Computed values

1. Nb5W2 [I4/mmm], neutral W vacancy, 35-atom cell: PBEsol D(E) averaged from about 0.4 eV below to about 0.4 eV above EF 1.044 states/eV per atom
2. Hf1 N8 Ti4 Zr3 [R3m, no. 160]: HSE12s D(E) averaged from about 0.4 eV below to about 0.4 eV above EF 0.319 states/eV per atom